We ran r2SCAN on a learned potential's geometries on an additional O atom in a-TiSi (average over simulation cells) (remark: a learned potential made the glass) and found that its mean hop length along the easiest endless path is 1.4 Å.